Within r²SCAN+rVV10, a surface Ru atom (bonded to H and 9 Ru, and to C of the adsorbate; 0.1 Å above the adsorbate-free surface's top heavy atom) beside intact adsorbed HfCp2Cl2 on Ru(0001) (clean surface) (coverage 0.99 × 10¹⁴ cm⁻²) (remark: at best metastable, as a reacted form is lower) is found to have a d(Ru–H) of 1.92 Å, a min. Ru-Ru bond distance of 2.62 Å, a largest bond length d(Ru–Ru) of 2.74 Å and a ruthenium–carbon bond distance to the adsorbate of 2.47 Å.